Simulation summary

A C atom (in a molecule with no bond to the surface; bonded to 3 H and O; C-O 1.39 Å; one of 3 alike) of intact adsorbed Hf(OMe)4 on α-cristobalite SiO2(101) slab terminated by 2.4 Me3SiO and 2.4 OH groups per nm² of surface (0.61 nm⁻² coverage) was studied in r2SCAN+rVV10 (remark: one of several forms of this termination), where its shortest bond length C-H equals 1.09 Å, its longest bond length C-H equals 1.10 Å and its height above the adsorbate-free surface's top heavy atom equals 2.4 Å.
A substitutional platinum dopant in cubic diamond (C) (charge -2, spin 1, about C3v symmetry, nucleus: C with 4 C at 1.48 to 1.56 Å and 1 Pt at 2.52 Å, 2.52 Å from the atom with the most spin, mean of 3 alike) was studied in HSE06 hybrid DFT (remark: the ground state is unsure), where its principal ¹³C hyperfine value (smallest in size) equals 6.48 MHz, its principal ¹³C hyperfine value (middle in size) equals 6.84 MHz, its principal ¹³C hyperfine value (largest in size) equals 8.41 MHz and its core-polarization part of the isotropic ¹³C hyperfine coupling equals 0.02 MHz.
The band of the O-H stretch of hydrogen-bonded OH bonded to two Hf (one mode per cell) at the reacting site after the step N-H* + SiMe3(NMe2) → N-SiMe3* + HNMe2 on aminated monoclinic HfO2(001), with 3.8 bridging NH2 and 3.8 bridging OH per nm² (1.1 nm² cell) was studied in DFT (PBEsol) (remark: such values missed their lab check in r2SCAN+rVV10; the product may have lower forms), where its harmonic wavenumber equals 2722 cm-1.
Cd on Si's site in zinc-blende SiGe in F-43m (an ordered alloy, charge -1, spin 1/2, about Cs symmetry, nucleus: Ge with 3 Si at 2.37 to 2.38 Å and 1 Cd at 2.63 Å, with the most spin) was studied in DD-PBE0 on HSE06 geometries (remark: sensitive to the k-mesh), where its net spin on the atom (in its Voronoi cell) equals 0.239 electrons.
Within rev-vdW-DF2//r2SCAN+rVV10, the reaction O-H* + ZnEt2 → O-ZnEt* + C2H6 (first ligand exchange) on germanium (100)-(2×1) surface passivated with one OH and one H per dimer, OH groups in a line on one side of the dimer row (surface cell area 1.28 nm²) (remark: r2SCAN+rVV10 missed its lab check on barriers) is found to have an activation barrier (from the adsorbed state) of 0.74 eV, a transition-state energy (relative to the separated reactants) of 0.08 eV, a reverse barrier (from the adsorbed products) of 1.51 eV and an overall barrier (largest rise from any state to a later one, desorption included) of 0.74 eV.
the reaction CuCl* + H* → Cu* + HCl* on Al-terminated θ-CuAl2(001) precovered with 19.2 H per nm² (1.46 nm² surface supercell) was studied in optB88-vdW//rev-vdW-DF2 (remark: this method puts whole depositions too far uphill), where its reaction energy (each species adsorbed separately) equals 1.46 eV.
Within r2SCAN on HSE06 geometries, a hafnium–lanthanum defect pair (Hf(Al)–La(Al)) in sapphire (Al2O3) (charge 0, spin 1/2, about C3 symmetry, nucleus: O with 3 Al at 1.84 to 1.98 Å and 1 Hf at 2.06 Å, 2.06 Å from the atom with the most spin, mean of 3 alike) is found to have a quadrupole coupling eQVzz/h of ¹⁷O of 2.51 MHz and a net spin on the atom (in its Voronoi cell) of 0.031 electrons.
Within LC-ωPBE-D3(BJ)/SMD//B3LYP-D4, the aqueous cleavage of the Si-C bond of Si(OH)3-CH3 (a cluster model of a low-k organosilicate) by HF2⁻ (1 further explicit water, etchant at 1 mol/L, associative path) (remark: this method missed its lab check; the change with temperature is unreliable; B3LYP-D4 and ωB97M-V disagree, so the saddle may be misplaced; with so few waters the barrier may be far off) is found to have a log10 of the Eyring rate per bond in s⁻¹ (80 °C, 1 mol/L of etchant) of -12.1.
Within r2SCAN meta-GGA, an In atom (bonded to 6 O at 2.05 to 2.52 Å) in amorphous indium-zinc oxide (2:1 In:Zn) (defect-free, melt-quenched sample 5) (remark: such values missed their lab check, which had only other elements; a learned potential made the glass) is found to have a quadrupole coupling C_Q of ¹¹⁵In of -185 MHz and a field-gradient asymmetry η of 0.79.
The band of the Ge-Si stretch of SiH3 bonded to Ge (one mode per cell) at the reacting site before the step SiH3* → SiH* + H2(g) (at two bonded surface atoms (Ge-SiH3 and Ge-H)) on otherwise H-covered Si(110) (1.3 nm² cell) was studied in rev-vdW-DF2, where its harmonic wavenumber equals 328 cm-1.
A calcium dopant on a silicon site in Si2CN4 in Aea2 was studied in r2SCAN with HSE06 band edges + a polaron self-interaction correction, where its zero phonon line (electron capture at charge -1) equals 3.45 eV, its relaxation energy (electron capture at charge -1) equals 0.68 eV, its mean phonon energy (electron capture at charge -1) equals 97 meV, its lower bound on the Huang Rhys factor (electron capture at charge -1) equals 7.0, its classical barrier to nonradiative capture (electron capture at charge -1) equals 2.85 eV and its emission width at 300 K (electron capture at charge -1) equals 0.62 eV.
Within DD-r2SCAN, a hafnium–hydrogen defect pair (Hf(Ga)–H(i)) in β-Ga2O3 in C2/m (lowest-energy structure taken separately for each charge) (remark: the pair may not be bound; not checked against measurements) is found to have a lowest principal value of the elastic dipole (positive if it expands the crystal) (charge +2, Fermi level at the valence band top) of 11.9 eV, a middle principal value of the elastic dipole (positive if it expands the crystal) (charge +2, Fermi level at the valence band top) of 14.2 eV and a highest principal value of the elastic dipole (positive if it expands the crystal) (charge +2, Fermi level at the valence band top) of 15.7 eV.